Simulation summary

1. Al3 Ge2 Mn1 Sc3 (P6̄2m): r2SCAN meta-GGA slope of ln(magnetic moment) vs. ln(volume) 1.12, bulk modulus 97.8 GPa
2. Pr1 S6 Tb1 Yb2 (P2₁/m): r2SCAN+rVV10 (remark: 4f moments left out) slope of ln(magnetic moment) vs. ln(volume) -0.23, bulk modulus 76.5 GPa
3. Cr1 Cu1 Sn1 Te4 (Imma): r2SCAN+rVV10 slope of ln(magnetic moment) vs. ln(volume) 0.67, bulk modulus 58.5 GPa
4. Al1 Cr3 V4 (P4/mmm): r2SCAN meta-GGA slope of ln(magnetic moment) vs. ln(volume) 6.19, bulk modulus 126 GPa
5. Ni21Si2B6 (Fm-3m): r2SCAN meta-GGA slope of ln(magnetic moment) vs. ln(volume) 2.94, bulk modulus 250 GPa
6. In1 Sn1 Ti6 (Amm2): r2SCAN meta-GGA slope of ln(magnetic moment) vs. ln(volume) 2.51, bulk modulus 110 GPa
7. Bi2 S1 Sc2 Sr2 (I4/mmm): r2SCAN+rVV10 slope of ln(magnetic moment) vs. ln(volume) 1.89, bulk modulus 49.0 GPa
8. Co1 Ni2 (Immm): r2SCAN meta-GGA slope of ln(magnetic moment) vs. ln(volume) 0.45, bulk modulus 223 GPa
9. C1 Fe2 Si2 Y2 (C2/m): r2SCAN meta-GGA slope of ln(magnetic moment) vs. ln(volume) 3.30, bulk modulus 107 GPa
10. SrCa3Ru2O8 (Iba2): r2SCAN meta-GGA slope of ln(magnetic moment) vs. ln(volume) 0.05, bulk modulus 154 GPa
11. Sc11 Y1 (P6/mmm): r2SCAN meta-GGA slope of ln(magnetic moment) vs. ln(volume) 0.30, bulk modulus 51.9 GPa
12. Cr2MnFe (F-43m): r2SCAN meta-GGA slope of ln(magnetic moment) vs. ln(volume) 1.47, bulk modulus 114 GPa
13. Nb7 V1 (I4/mmm): r2SCAN meta-GGA slope of ln(magnetic moment) vs. ln(volume) 3.91, bulk modulus 162 GPa
14. Ru3 Ta2 Ti1 (P4/mmm): r2SCAN meta-GGA slope of ln(magnetic moment) vs. ln(volume) 18.7, bulk modulus 250 GPa
15. Sc3MnGa2 (Cmmm): r2SCAN meta-GGA slope of ln(magnetic moment) vs. ln(volume) 0.44, bulk modulus 78.1 GPa
16. Ca14 Sr1 Y1 (Amm2): r2SCAN meta-GGA slope of ln(magnetic moment) vs. ln(volume) 0.33, bulk modulus 18.4 GPa